PBE predicts that trithallium lead pentabromide in I4/mcm has a magnetic moment of 0.00 μB per atom.
r²SCAN+U predicts that CuF₆Mn₂ in P-1 has a magnetic moment of 1.00 μB per atom.
r2SCAN gives Ge₆Lu₃Ni₂Sr in P6/mmm a magnetic moment of 0.00 μB per atom.
HSE06 gives NiO₃Tc in R3c a magnetic moment of 0.00 μB per atom.
r²SCAN+U predicts that GaMoO(PO4)2 in P4cc (remark: the magnetic order is undecided) has a magnetic moment of 0.00 μB per atom.
r²SCAN+rVV10 predicts that NiS₄Ti₂ in Cm has a magnetic moment of 0.00 μB per atom.
r2SCAN gives CsCu₂F₇ in P2/c a magnetic moment of 0.00 μB per atom.
r2SCAN predicts that Na2Be2O3 in I213 has a magnetic moment of 0.00 μB per atom.
r²SCAN+U gives Mn2MoO4 in C2/c a magnetic moment of 0.00 μB per atom.
r2SCAN predicts that Na2O in Fm-3m has a magnetic moment of 0.00 μB per atom.
r2SCAN gives U3BiN in Pm-3m (remark: the magnetic order is undecided) a magnetic moment of 2.16 μB per atom.
r2SCAN gives manganese tungstate in I4₁md a magnetic moment of 0.00 μB per atom.
r2SCAN predicts that IrZr₂ in Fd-3m has a magnetic moment of 0.00 μB per atom.
r2SCAN gives sodium yttrium carbonate in P-4m2 a magnetic moment of 0.00 μB per atom.
r²SCAN+rVV10 predicts that B₈Cl₃Dy₃S₁₁ in P2₁/m (remark: 4f moments left out) has a magnetic moment of 0.00 μB per atom.
r2SCAN predicts that Mg3TeS2 in Cmc21 has a magnetic moment of 0.00 μB per atom.
r²SCAN+rVV10 predicts that CsI₅In₄ in R-3m has a magnetic moment of 0.00 μB per atom.
PBE predicts that Y2W3Si4 in P21/c has a magnetic moment of 0.00 μB per atom.
r2SCAN gives CrS in R3m a magnetic moment of 0.00 μB per atom.
r²SCAN+rVV10 gives CuH₅O₆Pb in P1 a magnetic moment of 0.00 μB per atom.
r2SCAN gives Al₄Li in F-43m a magnetic moment of 0.00 μB per atom.
r²SCAN+D4 gives Cl₃GaSe₄ in P1 a magnetic moment of 0.00 μB per atom.
r2SCAN predicts that O₄OsRe in P2₁2₁2 has a magnetic moment of 0.00 μB per atom.
rev-vdW-DF2 predicts that BrISe₄ in P1 has a magnetic moment of 0.00 μB per atom.
r2SCAN gives CuGeMn in P4/nmm a magnetic moment of 0.00 μB per atom.
r2SCAN predicts that CaSiO3 in R-3 has a magnetic moment of 0.00 μB per atom.
r2SCAN gives CdTeF6 in R-3 a magnetic moment of 0.00 μB per atom.
PBE predicts that ClRe₃S₄ in P-1 has a magnetic moment of 0.00 μB per atom.
r2SCAN predicts that F₅MnRb₂ in P4/mmm has a magnetic moment of 0.00 μB per atom.
r2SCAN predicts that BC₄CoN₄ in C2/c has a magnetic moment of 0.00 μB per atom.
PBE gives TbCuZn in Imm2 (remark: 4f moments left out) a magnetic moment of 0.00 μB per atom.
PBE gives B₂BaF₆O in C2/c a magnetic moment of 0.00 μB per atom.